Computed values

Ni2RuMoRe2O11F (No. 38) by r2SCAN → ρ 7.56 g/cm3, ΔE vs. competing phases 46 meV per atom, cohesive energy 5.46 eV atom⁻¹, density of states at the Fermi level 0.13 per eV per atom
Ni5Ge2Si (No. 139) by r2SCAN → ρ 7.34 g/cm3, ΔE vs. competing phases 260 meV per atom, cohesive energy 4.57 eV atom⁻¹, density of states at the Fermi level 0.63 per eV per atom
CsGd2Ru8Si4As4 (No. 123) by r2SCAN → ρ 6.58 g/cm3, ΔE vs. competing phases 99 meV per atom, cohesive energy 5.37 eV atom⁻¹, density of states at the Fermi level 0.29 per eV per atom
KBa3SiS3 (Pban) by r2SCAN → ρ 3.66 g/cm3, ΔE vs. competing phases 33 meV per atom, cohesive energy 4.39 eV atom⁻¹